Calculated properties

LaIn3S6 (space group P2_1/m, no. 11) | HSE06 | net magnetic moment μ: 0.0 μB/atom
Ba2AsCl (space group R-3m, no. 166), (0001) surface | r2SCAN+rVV10 (remark: about 0.6 eV less on a face of like energy) | E_vac − E_VBM (semilocal DFT): 3.95 eV | depth of the conduction band minimum below the vacuum level in semilocal DFT: 2.72 eV
zinc(II) sulfide (space group P6_422, no. 181) | r2SCAN | E_form: -0.8 eV atom⁻¹; vs experimental value: ZnS (phase not stated): formation enthalpy = -202.9 kJ/mol (298 K)
silver tetrathiotungstate (space group I-42m, no. 121) | r2SCAN | crystallographic density Dx: 4.91 g cm⁻³ | formation energy with respect to competing phases: 63 meV atom⁻¹ | cohesive energy: 4.03 eV atom⁻¹
ZnAl3GeN5 (space group P2_1, no. 4) | HSE06 | E_form: -1.0 eV atom⁻¹
InSbO3 (space group R-3, no. 148) | rev-vdW-DF2 | net magnetic moment μ: 0.0 μB/atom
CsRh28Te4 (space group P4/mmm, no. 123) | r2SCAN | net magnetic moment μ: 0.0 μB/atom
Sc4InN3 (space group P63/mmc) | r2SCAN | crystallographic density Dx: 4.93 g cm⁻³ | formation energy with respect to competing phases: -1 meV atom⁻¹ | cohesive energy: 5.89 eV atom⁻¹ | electronic density of states at the Fermi level N(EF): 0.24 per eV per atom